crystal & space group & system & functional & result \\
\hline
orthorhombic Pt2PdTa & Pmmn & - & LDA & shear modulus 108 GPa; Young's modulus 288 GPa \\
tetragonal Ti15PbO32 & P-4m2 & - & r2SCANh & computed band gap 3.45 eV \\
monoclinic GaCuOS & P21/c & nickel in an interstitial position & r2SCAN, against HSE06's band edges & defect's donor level, below the conduction-band bottom 0.69 eV; defect's deepest level, from the nearer band edge 0.64 eV \\
ScIn2Sn & P4/mmm & (111) surface & r²SCAN & adsorption energy of whole CO2 in r2SCAN -0.26 eV \\